Task: estimate the r2SCAN+rVV10 result for the reaction Si-O + H2S → Si-SH + H-O of one molecule with one Si-O bond in amorphous HfSiO4 network (at one 1.61 Å bond picked for a low transition state and for a low product, with the attacked Si bonded to 4 O, and the leaving O to 1 Si and 1 Hf at an angle of 137° to the bond, in the product) (remark: a learned potential made the glass; other bonds change too; the attacked bond doesn't fully break).
Answer: Si···O separation of the attacked centre and the leaving atom 1.79 Å, separation between the Si under attack and the incoming molecule's S 2.45 Å, r(S_mol···H_transferred) 2.61 Å and internuclear distance r from the migrating H to the leaving-group O 0.98 Å

Task: estimate the r2SCAN+rVV10 result for the reaction Si-O + NH3 → Si-NH2 + H-O of one molecule with one Si-O bond in a-SiO2 with a low mass density (one 1.63 Å bond taken as typical, in a 136° Si–O–Si linkage with 4 O on the attacked Si and 2 Si on the leaving-group O, reactant state with the molecule nearby) (remark: the glass is a bond-switching model).
Answer: Si···O separation of the attacked centre and the leaving atom 1.67 Å, separation between the Si under attack and the incoming molecule's N 2.05 Å, r(N_mol···H_transferred) 1.02 Å and internuclear distance r from the migrating H to the leaving-group O 2.66 Å